1. PtHg [P4/mmm]: DFT (r2SCAN) spectral width of the hyperbolic regime 0.00 eV, mean interband ε″ (800–2500 nm) 12
2. intermetallic TiCo4Al5 [P4/mmm]: DFT (r2SCAN) average Bader volume per Ti atom 13.0 Å³, average Bader volume per Co atom 18.4 Å³, average Bader volume per Al atom 7.3 Å³
3. calcium gold aluminum germanide Ca2Au3Al4Ge2 [Cmmm]: DFT (r2SCAN) shear modulus μ 37.4 GPa, E-modulus 98.0 GPa, Poisson ratio 0.31, theoretical density 6.93 g/cc, modulus of hydrostatic compression 84.4 GPa, universal anisotropic index 0.20
4. lithium magnesium tin bromide Li2MgSnBr6 [R3]: r²SCAN+rVV10 shifted to the HSE06 gap n(E ⊥ c) at 589 nm 2.13, refractive index for 589 nm light polarised parallel to the c-axis 2.12
5. Co [Fm-3m]: DFT (r2SCAN) CIELAB lightness 84, redness (a*) -5, color parameter b* 10, CIELAB chroma C* 11
6. francium tin bromide Fr3Sn2Br7 [I4/mmm]: r²SCAN+rVV10 energy above the convex hull 5 meV per atom, theoretical density 4.93 g/cc, E_form (SOC) -1.436 eV/atom
7. intermetallic Ba2CuIn7 [P-4m2]: DFT (r2SCAN) EFG tensor eigenvalue Vzz for Ba -3.13 ×10²¹ V/m², EFG asymmetry (Ba) 0.87, abs(CQ) for Ba 17.9 MHz, Ba NQR frequency ν_NQR (highest line) 10.0 MHz, EFG tensor eigenvalue Vzz for Cu -1.74 ×10²¹ V/m², EFG asymmetry (Cu) 0.00
8. gallium chromium vanadium oxide Ga2CrVO6 [R3]: r²SCAN+U average electron effective mass 7.20 m₀
9. FrCrMo2O8 [P-3m1]: r²SCAN+U magnetic moment 0.00 Bohr magnetons per atom
10. TbPtSi [Pnma]: DFT (r2SCAN) minimum Pt–Si interatomic distance 2.50 Å, minimum Tb–Si interatomic distance 2.98 Å
11. SnAgTeSe [R-3m]: r²SCAN+rVV10 imaginary dielectric function ε2 (interband only) at 3 eV 11, imaginary dielectric function ε2 (interband only) at 5 eV 8.2
12. AcSbS3 [P2_1/m]: r²SCAN+rVV10 average electron effective mass 0.40 m₀
13. intermetallic Sc5Mg2Co2Pd [P4/mbm]: DFT (r2SCAN) g(EF) 0.68 per eV per atom
14. intermetallic InGaSn3 [P2_1/m]: DFT (r2SCAN) plasma frequency 5.85 eV, rms band velocity at the Fermi level 8.93 ×10⁵ m/s, product of electrical resistivity ρ and carrier mean free path λ 13.6 ×10⁻¹⁶ Ω m², lowest free-carrier plasma energy 5.15 eV, maximum Drude plasma frequency 6.44 eV, resistivity–mean free path product along the best axis 11.5 ×10⁻¹⁶ Ω m²
15. magnesium selenate [Cmce]: DFT (r2SCAN) EFG tensor eigenvalue Vzz for Mg 0.61 ×10²¹ V/m², EFG asymmetry (Mg) 0.50, abs(CQ) for Mg 2.92 MHz, Mg NQR frequency ν_NQR (highest line) 0.838 MHz, EFG tensor eigenvalue Vzz for Se 2.85 ×10²¹ V/m², EFG asymmetry (Se) 0.48
16. RuUAsO [P4/nmm]: DFT (r2SCAN) minimum U–O interatomic distance 2.37 Å, minimum Ru–As interatomic distance 2.42 Å